Simulation summary

Sn4SbTe7 in P-3m1 by r2SCAN+rVV10 → EFG tensor eigenvalue Vzz for Sb 2.64 ×10²¹ V/m², Sb-site field-gradient asymmetry parameter 0.00, magnitude of CQ(Sb) 34.6 MHz, highest-frequency Sb NQR line 10.4 MHz
Ba2YMoO6 in I4/mmm by r2SCAN+U → EFG tensor eigenvalue Vzz for Mo 6.53 ×10²¹ V/m², Mo-site field-gradient asymmetry parameter 0.00, magnitude of CQ(Mo) 3.48 MHz, highest-frequency Mo NQR line 1.04 MHz
Sr2ErRuO6 in P21/c by r²SCAN → EFG tensor eigenvalue Vzz for Sr -4.20 ×10²¹ V/m², Sr-site field-gradient asymmetry parameter 0.53, magnitude of CQ(Sr) 31.0 MHz, highest-frequency Sr NQR line 5.05 MHz, EFG tensor eigenvalue Vzz for Ru 0.44 ×10²¹ V/m², Ru-site field-gradient asymmetry parameter 0.97
LaSc3Ag4 in P4/mmm by r²SCAN → EFG tensor eigenvalue Vzz for La -1.76 ×10²¹ V/m², La-site field-gradient asymmetry parameter 0.00, magnitude of CQ(La) 8.76 MHz, highest-frequency La NQR line 1.88 MHz, EFG tensor eigenvalue Vzz for Ag 4.19 ×10²¹ V/m², Ag-site field-gradient asymmetry parameter 0.30
NbPd6Au5 in Cmmm by r²SCAN → EFG tensor eigenvalue Vzz for Nb 1.50 ×10²¹ V/m², Nb-site field-gradient asymmetry parameter 0.69, magnitude of CQ(Nb) 11.6 MHz, highest-frequency Nb NQR line 1.86 MHz
La4AlSn3 in Pmm2 by r²SCAN → EFG tensor eigenvalue Vzz for Al 1.85 ×10²¹ V/m², Al-site field-gradient asymmetry parameter 0.92, magnitude of CQ(Al) 6.55 MHz, highest-frequency Al NQR line 1.75 MHz
Mg2Ir2Si3 in C2/m by r²SCAN → EFG tensor eigenvalue Vzz for Mg -2.13 ×10²¹ V/m², Mg-site field-gradient asymmetry parameter 0.67, magnitude of CQ(Mg) 10.2 MHz, highest-frequency Mg NQR line 2.86 MHz
RbBeTiSe3 in P21/m by r2SCAN+rVV10 → EFG tensor eigenvalue Vzz for Rb -3.93 ×10²¹ V/m², Rb-site field-gradient asymmetry parameter 0.96, magnitude of CQ(Rb) 12.7 MHz, highest-frequency Rb NQR line 7.25 MHz, EFG tensor eigenvalue Vzz for Be -0.15 ×10²¹ V/m², Be-site field-gradient asymmetry parameter 0.25
CaAgSF in P4/nmm by r²SCAN → EFG tensor eigenvalue Vzz for Ag -1.86 ×10²¹ V/m², Ag-site field-gradient asymmetry parameter 0.00, EFG tensor eigenvalue Vzz for Ca 1.46 ×10²¹ V/m², Ca-site field-gradient asymmetry parameter 0.00, magnitude of CQ(Ca) 1.44 MHz, highest-frequency Ca NQR line 0.308 MHz
Ca2Ni4InGe3 in P-4m2 by r²SCAN → EFG tensor eigenvalue Vzz for Ca 0.96 ×10²¹ V/m², Ca-site field-gradient asymmetry parameter 0.52, magnitude of CQ(Ca) 0.951 MHz, highest-frequency Ca NQR line 0.198 MHz, EFG tensor eigenvalue Vzz for In -8.13 ×10²¹ V/m², In-site field-gradient asymmetry parameter 0.00
Sc4Ti2N3S3 in C2/c by r²SCAN → EFG tensor eigenvalue Vzz for Ti 2.06 ×10²¹ V/m², Ti-site field-gradient asymmetry parameter 0.25, magnitude of CQ(Ti) 12.3 MHz, highest-frequency Ti NQR line 2.61 MHz
Rb2NaYbF6 in R-3 by r²SCAN → EFG tensor eigenvalue Vzz for Rb 0.27 ×10²¹ V/m², Rb-site field-gradient asymmetry parameter 0.01, magnitude of CQ(Rb) 0.877 MHz, highest-frequency Rb NQR line 0.438 MHz, EFG tensor eigenvalue Vzz for Na 0.022 ×10²¹ V/m², Na-site field-gradient asymmetry parameter 0.03